{"compound": "minium (Pb3O4)", "method": "r2SCAN+rVV10", "formation energy [eV/atom]": -1.19, "expt.": "formation enthalpy -734.7 kJ/mol (tetragonal, 298 K)"}
{"compound": "ordered Cs0.5Li0.5Cl", "space_group": "P4/nmm", "method": "r²SCAN", "calculated energy gap [eV]": 5.90}
{"compound": "HfTl2Br6", "space_group": "R-3", "system": "(0001) slab", "method": "r2SCAN+rVV10", "EA (semi-local DFT) [eV]": 3.58, "semilocal IP [eV]": 6.94}
{"compound": "Ga2CoHf6", "space_group": "P-62m", "method": "r²SCAN", "calculated energy gap [eV]": 0.00}
{"compound": "CrCuTeO6", "space_group": "P4_2nm", "system": "neutral missing Cr atom", "method": "r2SCAN+U", "change in net magnetic moment per vacancy [μB]": -6}
{"compound": "Zn12Er", "space_group": "I4/mmm", "system": "(101) slab", "method": "RPBE", "remark": "relaxed again to a volume 9% larger than its try's", "energy of hydrogen adsorption with the revised Perdew–Burke–Ernzerhof (RPBE) functional [eV]": 0.08}
{"compound": "AlTi2Zr", "space_group": "Amm2", "method": "r²SCAN", "magnetic moment per atom [μB/atom]": 0.00}
{"compound": "VTi3C2", "space_group": "Imma", "method": "r²SCAN", "ρ_calc [g/cm3]": 4.81, "formation energy with respect to competing phases [meV per atom]": 66, "cohesive energy (E_coh) [eV/atom]": 6.35, "electronic density of states at the Fermi level N(E_F) [per eV per atom]": 0.49}
{"compound": "Rh4NiY2B4", "space_group": "Fmmm", "system": "(010) slab, non-spin-polarized", "method": "r²SCAN", "vacuum work function [eV]": 3.26}
{"compound": "Fe2Co2Al", "space_group": "R-3m", "system": "(11-20) surface", "method": "r²SCAN", "E_surf [J m⁻²]": 2.44}
{"compound": "Zn2SnGeP4", "space_group": "I-4", "method": "G0W0 with spin-orbit coupling", "calculated energy gap [eV]": 1.91}
{"compound": "Gd2Mo3O12", "space_group": "Pba2", "method": "r²SCAN", "shear modulus μ [GPa]": 29, "modulus of elasticity in tension [GPa]": 71}
{"compound": "PbCaSe2", "space_group": "R-3m", "method": "HSE06 with spin-orbit coupling", "difference between the direct and fundamental band gaps (HSE06+SOC) [eV]": 0.00, "SOC-induced band gap narrowing (HSE06) [eV]": 0.48}
{"compound": "Ag4Hg3Sn2Se9", "space_group": "P1", "method": "r2SCAN+rVV10", "ρ_calc [g/cm3]": 6.77, "formation energy with respect to competing phases [meV per atom]": 26, "cohesive energy (E_coh) [eV/atom]": 2.79}
{"compound": "Al2GaFe3", "space_group": "P6_3/mmc", "method": "r²SCAN", "mean atomic volume [Å³/atom]": 13.3}
{"compound": "YAl7C32N16H32Br24", "space_group": "C2", "method": "r2SCAN+D4", "formation energy [eV/atom]": -0.42}